Relaxed structures from a DFT study of these cases:
- an O vacancy with added F near the interface of amorphous Hf0.5Zr0.5O2 on amorphous SiO2
- an O vacancy near the interface of amorphous Hf0.5Zr0.5O2 on amorphous SiO2

They can include metastable forms and reference structures, such as a clean host or a free molecule. Learned potentials proposed many of the starting structures, and made any amorphous part.

A periodic cell (FHf20O149Si35Zr20, charge +1), relaxed in r2SCAN:
225
Lattice="11 0 0 0 11 0 0 0 24.4819" pbc="T T T"
O 7.059 3.737 0.086
Hf 8.01 7.381 0.125
Si 8.007 2.413 0.198
Zr 3.273 10.764 0.269
O 0.762 8.691 0.474
O 1.194 3.318 0.57
O 7.038 1.294 0.946
Hf 4.305 7.592 0.943
O 9.314 2.835 1.104
Zr 10.615 4.688 1.17
O 6.219 8.005 1.225
O 1.561 0.277 1.322
Hf 10.781 10.299 1.26
O 9.048 8.767 1.368
O 8.682 5.921 1.526
Zr 7.278 10.126 1.477
O 3.977 0.88 1.907
O 9.088 0.19 2.003
O 3.369 9.255 1.954
Zr 2.242 2.154 2.085
O 0.631 5.955 2.337
O 4.223 3.356 2.5
O 3.415 6.705 2.529
Hf 5.689 1.951 2.717
O 0.245 1.681 3.026
O 7.393 3.029 3.001
O 0.219 9.122 2.966
O 5.851 10.81 2.951
Hf 9.277 1.948 3.114
O 9.807 4.189 3.25
Hf 7.861 5.011 3.203
Hf 1.671 7.679 3.305
O 7.542 9.124 3.286
Zr 9.347 8.262 3.392
O 1.739 3.644 3.455
Zr 3.717 10.484 3.561
Zr 3.912 5.016 3.681
O 5.927 5.48 3.654
O 2.574 1.067 3.979
O 8.197 0.633 4.371
Zr 0.362 5.056 4.397
O 8.334 6.654 4.36
O 10.928 7.162 4.491
O 2.719 8.804 4.605
O 5.367 1.702 4.665
O 2.181 6.04 4.699
Zr 6.718 10.099 4.869
Hf 1.133 2.06 5.002
O 9.994 2.399 5.223
O 9.227 9.113 5.311
O 4.713 10.182 5.274
O 3.897 3.903 5.411
O 7.603 4.415 5.449
O 6.164 8.176 5.51
O 0.294 0.225 5.611
Zr 6.507 6.208 5.717
O 4.455 6.323 5.659
O 1.265 3.914 5.896
Zr 9.221 0.406 6.09
O 10.162 5.347 6.114
Hf 4.156 8.384 6.218
Zr 9.799 7.366 6.294
Hf 4.465 2.187 6.367
O 2.443 1.632 6.649
Zr 9.022 3.668 6.611
Hf 2.768 5.188 6.654
O 7.311 10.674 6.745
O 8.026 6.772 7.131
Zr 0.916 10.139 7.132
O 8.404 1.851 7.234
O 0.494 8.087 7.174
O 2.834 9.685 7.406
O 4.877 0.572 7.614
O 5.944 2.898 7.631
O 3.218 7.009 7.607
O 9.886 10.334 7.753
O 3.446 3.698 8.014
O 5.109 8.746 7.999
O 0.047 3.028 8.145
O 1.261 5.545 8.107
O 5.829 5.728 8.158
Zr 6.786 0.967 8.289
Zr 1.869 2.243 8.563
O 8.81 4.258 8.565
O 0.999 0.407 8.682
Hf 1.641 7.467 8.837
Hf 7.803 6.056 9.032
Hf 4.03 10.323 9.021
Hf 5.17 4.011 9.235
Zr 10.833 4.641 9.304
O 9.801 6.528 9.33
Hf 4.866 7.328 9.416
O 3.372 1.297 9.621
O 8.419 1.138 9.731
O 0.416 8.955 9.702
O 6.05 10.474 9.712
Zr 10.155 10.785 9.744
O 3.169 8.477 9.752
O 6.902 7.601 9.872
O 3.864 5.663 10.078
O 5.919 2.258 10.164
O 6.894 4.63 10.262
O 1.477 3.606 10.411
O 1.114 6.339 10.594
Hf 7.989 2.916 10.668
O 9.046 9.294 10.718
O 9.861 3.696 10.985
Zr 10.392 7.703 11.016
O 10.95 0.96 11.072
Zr 7.04 9.355 11.104
F 4.039 3.635 11.287
O 5.082 8.267 11.376
O 3.871 10.538 11.376
Hf 4.216 1.548 11.5
Hf 2.493 5.176 11.565
Hf 0.317 2.634 11.96
O 8.945 6.634 12.001
Si 4.16 9.237 12.305
O 7.376 10.884 12.278
O 2.427 1.901 12.431
O 7.856 2.438 12.534
O 0.352 7.879 12.703
O 5.449 1.526 13.002
O 1.017 4.383 13.064
O 3.459 5.918 13.112
O 7.248 8.193 13.102
O 2.909 8.65 13.132
Si 7.026 1.185 13.161
Si 8.378 7.037 13.439
O 5.212 9.712 13.478
O 0.339 1.89 13.815
Si 1.871 1.424 13.923
O 2.01 10.85 14.058
O 7.691 5.844 14.274
Si 0.046 7.619 14.261
Si 6.151 8.658 14.265
O 9.643 4.168 14.356
O 9.439 7.786 14.42
Si 0.232 4.583 14.533
Si 4.3 6.036 14.487
O 5.34 7.301 14.53
Si 2.305 9.345 14.486
O 7.439 0.922 14.696
O 5.042 4.603 14.697
O 0.434 6.158 14.787
O 2.788 2.169 14.995
O 0.953 8.684 15.057
Si 8.391 4.743 15.247
O 7.018 9.39 15.415
O 3.402 9.304 15.668
O 7.205 3.788 15.835
O 0.705 3.87 15.896
O 3.441 6.283 15.854
Si 7.647 10.853 15.871
Si 5.589 3.902 16.065
O 4.932 2.447 16.378
O 9.197 10.9 16.361
Si 3.38 2 16.491
O 9.121 5.425 16.515
O 0.288 1.442 16.948
O 3.066 0.51 17.001
O 6.82 0.288 17.18
Si 0.88 2.954 17.214
Si 3.35 9.942 17.157
O 5.065 4.829 17.309
Si 4.179 6.202 17.308
O 2.483 2.929 17.471
Si 9.995 0.661 17.562
O 5.273 7.371 17.557
O 4.75 9.861 17.875
Si 8.9 5.717 18.082
O 2.349 9.069 18.072
O 7.569 6.541 18.284
Si 6.164 10.386 18.329
O 9.138 1.812 18.351
O 3.071 6.467 18.458
O 0.14 3.492 18.558
O 10.15 6.571 18.618
Si 6.415 7.532 18.695
O 7.009 9.042 18.66
O 10.361 10.576 18.708
O 8.69 4.343 18.896
Si 2.574 7.868 19.149
Si 9.678 3.111 19.174
O 5.979 0.276 19.64
O 1.185 7.59 19.854
Si 10.641 7.235 19.996
O 5.886 7.131 20.178
Si 9.887 10.213 20.218
O 3.613 8.368 20.305
O 9.855 8.607 20.36
O 8.421 10.783 20.575
Si 7.017 0.532 20.828
O 9.684 2.873 20.792
O 7.208 2.119 20.937
O 10.432 6.17 21.209
Si 4.706 7.567 21.199
O 10.933 10.914 21.248
Si 8.373 2.876 21.754
O 3.939 6.295 21.842
O 7.825 4.348 22.121
O 6.324 0.008 22.183
O 5.378 8.532 22.341
Si 0.438 0.344 22.709
O 1.004 1.881 22.715
O 1.041 7.507 22.671
O 5.207 4.229 22.795
Si 10.651 6.607 22.755
O 2.599 4.125 22.901
Si 3.884 5.151 23.003
O 1.734 10.287 23.046
Si 6.099 9.748 23.131
O 8.561 2.082 23.177
Si 6.696 4.648 23.254
O 9.423 7.485 23.269
Si 1.96 2.829 23.64
O 6.77 6.189 23.642
Si 1.601 8.671 23.604
O 10.772 5.378 23.82
O 10.427 0.032 23.903
O 7.476 9.349 23.898
O 3.179 8.606 23.99
O 3.07 1.825 24.284
O 3.933 5.916 24.425
O 5.24 10.268 24.43

A periodic cell (FHf20O149Si35Zr20, charge +1), relaxed in HSE06:
225
Lattice="11 0 0 0 11 0 0 0 24.4819" pbc="T T T"
O 7.053 3.721 0.084
Hf 8.02 7.384 0.13
Si 8.01 2.409 0.198
Zr 3.289 10.77 0.273
O 0.768 8.702 0.474
O 1.191 3.31 0.573
Hf 4.319 7.601 0.937
O 7.051 1.291 0.954
O 9.314 2.839 1.1
Zr 10.619 4.69 1.161
O 6.232 8.022 1.226
O 1.581 0.269 1.327
Hf 10.795 10.305 1.263
O 9.042 8.765 1.385
O 8.702 5.904 1.515
Zr 7.289 10.126 1.488
O 3.978 0.893 1.913
O 3.413 9.277 1.937
O 9.092 0.182 1.997
Zr 2.233 2.139 2.088
O 0.651 5.925 2.33
O 4.226 3.376 2.523
O 3.43 6.71 2.521
Hf 5.686 1.961 2.718
O 5.859 10.82 2.948
O 0.241 1.642 3.023
O 7.398 3.032 3.001
O 0.224 9.11 2.959
Hf 9.281 1.94 3.105
O 9.819 4.184 3.241
Hf 7.883 5.005 3.196
Hf 1.674 7.663 3.3
O 7.559 9.156 3.302
Zr 9.355 8.288 3.407
O 1.703 3.602 3.453
Zr 3.724 10.487 3.549
O 5.951 5.506 3.646
Zr 3.956 5.04 3.684
O 2.572 1.055 3.971
O 8.339 6.675 4.339
O 8.215 0.631 4.376
Zr 0.387 5.038 4.371
O 10.937 7.145 4.465
O 2.743 8.798 4.569
O 5.372 1.703 4.663
O 2.201 6.027 4.68
Zr 6.714 10.127 4.863
Hf 1.138 2.052 5
O 9.999 2.398 5.22
O 9.271 9.098 5.32
O 4.715 10.183 5.253
O 3.91 3.915 5.399
O 7.612 4.441 5.433
O 6.177 8.204 5.507
O 0.297 0.232 5.644
O 4.489 6.331 5.644
Zr 6.538 6.25 5.679
O 1.276 3.917 5.88
Zr 9.226 0.425 6.098
O 10.173 5.334 6.065
Hf 4.16 8.39 6.204
Zr 9.824 7.345 6.266
Hf 4.474 2.201 6.365
O 2.457 1.649 6.65
Zr 9.023 3.683 6.579
Hf 2.775 5.185 6.641
O 7.326 10.697 6.728
O 8.053 6.768 7.109
O 8.406 1.874 7.219
O 0.481 8.095 7.168
Zr 0.899 10.142 7.158
O 2.822 9.682 7.399
O 4.892 0.58 7.605
O 5.953 2.897 7.631
O 3.218 7.009 7.579
O 9.889 10.375 7.764
O 3.462 3.702 8.006
O 5.105 8.748 7.987
O 1.266 5.555 8.091
O 0.093 3.03 8.162
O 5.843 5.738 8.175
Zr 6.795 0.974 8.278
O 8.861 4.29 8.513
Zr 1.893 2.24 8.556
O 1.014 0.413 8.694
Hf 1.654 7.473 8.819
Hf 7.826 6.056 9.016
Hf 4.043 10.322 9.004
Hf 5.192 4.017 9.229
Zr 10.857 4.643 9.296
O 9.82 6.523 9.342
Hf 4.885 7.331 9.41
O 3.388 1.3 9.621
O 8.423 1.131 9.71
O 3.186 8.475 9.737
O 0.422 8.958 9.686
O 6.072 10.473 9.684
Zr 10.168 10.793 9.75
O 6.918 7.603 9.857
O 3.889 5.666 10.083
O 5.933 2.262 10.16
O 6.939 4.613 10.232
O 1.493 3.621 10.416
O 1.133 6.347 10.575
Hf 8.007 2.894 10.668
O 9.066 9.3 10.708
O 9.875 3.689 10.958
Zr 10.406 7.707 11.001
O 10.931 0.969 11.079
Zr 7.059 9.355 11.071
F 4.048 3.64 11.293
O 5.107 8.29 11.364
O 3.898 10.546 11.368
Hf 4.23 1.553 11.499
Hf 2.507 5.191 11.564
Hf 0.334 2.643 11.953
O 8.957 6.651 11.976
Si 4.184 9.25 12.302
O 7.367 10.869 12.255
O 2.435 1.897 12.432
O 7.881 2.412 12.526
O 0.367 7.846 12.684
O 5.471 1.524 12.993
Si 7.041 1.167 13.149
O 1.017 4.389 13.064
O 3.47 5.921 13.119
O 7.259 8.195 13.077
O 2.924 8.671 13.119
Si 8.389 7.042 13.413
O 5.222 9.71 13.486
O 0.349 1.913 13.811
Si 1.87 1.423 13.921
O 1.974 10.848 14.039
O 7.708 5.843 14.241
Si 0.056 7.606 14.242
Si 6.174 8.656 14.249
O 9.65 4.171 14.379
O 9.452 7.785 14.391
Si 0.239 4.579 14.538
Si 4.319 6.043 14.487
O 5.364 7.302 14.518
Si 2.3 9.354 14.47
O 7.471 0.897 14.675
O 5.051 4.608 14.699
O 0.436 6.153 14.79
O 2.797 2.136 15.003
O 0.957 8.674 15.032
Si 8.394 4.764 15.245
O 7.054 9.376 15.393
O 3.38 9.334 15.663
O 7.213 3.805 15.829
O 0.714 3.872 15.902
O 3.478 6.298 15.861
Si 7.675 10.837 15.855
Si 5.598 3.906 16.063
O 4.941 2.453 16.369
O 9.218 10.895 16.361
Si 3.395 1.998 16.497
O 9.093 5.478 16.509
O 0.304 1.443 16.942
O 3.096 0.52 17.041
O 6.836 0.268 17.154
Si 0.895 2.951 17.215
Si 3.36 9.948 17.158
O 5.075 4.819 17.311
Si 4.213 6.203 17.313
O 2.496 2.933 17.466
Si 10.017 0.658 17.557
O 5.329 7.344 17.565
O 4.775 9.833 17.84
Si 8.925 5.722 18.089
O 2.37 9.077 18.085
O 9.159 1.804 18.347
Si 6.178 10.376 18.306
O 7.617 6.551 18.373
O 3.109 6.484 18.458
O 0.162 3.472 18.566
O 10.192 6.549 18.622
Si 6.442 7.533 18.721
O 7.022 9.043 18.665
O 10.394 10.582 18.706
O 8.716 4.328 18.862
Si 9.694 3.101 19.169
Si 2.598 7.874 19.155
O 5.997 0.28 19.607
O 1.213 7.577 19.853
Si 10.669 7.231 19.995
O 5.895 7.148 20.197
Si 9.912 10.214 20.21
O 3.626 8.373 20.319
O 9.889 8.609 20.341
O 8.441 10.778 20.55
Si 7.032 0.514 20.802
O 9.676 2.875 20.787
O 7.213 2.098 20.939
O 10.451 6.183 21.218
Si 4.711 7.566 21.213
O 10.944 10.912 21.254
Si 8.369 2.866 21.752
O 3.943 6.288 21.837
O 7.816 4.333 22.119
O 6.338 10.966 22.141
O 5.379 8.51 22.372
Si 0.457 0.348 22.709
O 1.026 1.882 22.71
O 1.044 7.527 22.677
O 5.21 4.233 22.798
Si 10.661 6.622 22.762
O 2.61 4.123 22.917
Si 3.89 5.154 23.004
Si 6.107 9.743 23.129
O 1.75 10.295 23.051
O 8.561 2.081 23.178
Si 6.699 4.64 23.258
O 9.427 7.49 23.27
Si 1.967 2.828 23.649
Si 1.608 8.687 23.609
O 6.789 6.173 23.662
O 10.787 5.399 23.83
O 10.453 0.042 23.907
O 7.477 9.356 23.912
O 3.18 8.62 24.002
O 3.067 1.826 24.303
O 3.944 5.929 24.416
O 5.24 10.293 24.403
